Computed values

Within DFT-HSE06, an O vacancy with added 2 H near the interface of amorphous Al2O3 on β-Ga2O3(-201) (1.1 Å into the β-Ga2O3 from interface 1) (remark: one site in one model; a metastable level; the passivant doesn't stay bonded at the defect; includes a wider rearrangement of the stack; this method missed its lab check) is found to have a (+4/+3) defect level above EV of β-Ga2O3 of 2.74 eV and a (+3/+2) defect level above EV of β-Ga2O3 of 2.37 eV.